DFT results

Pd₂Si (space group P6̄2m, No. 189), boron in an interstitial position, in 1 bar B₂H₆ + 1 bar H₂, provided no compound precipitates / PBEsol on rescaled r²SCAN geometries (remark: not checked against measurements) / log₁₀ solubility of B (B/host atomic ratio) at 100 °C: -6.5
Ti2AlN (space group P63/mmc), interstitial B, under 1 bar each of B2H6 and H2, if no compound forms / r2SCAN (remark: not checked against measurements) / log₁₀ solubility of B (B/host atomic ratio) at 100 °C: -4.7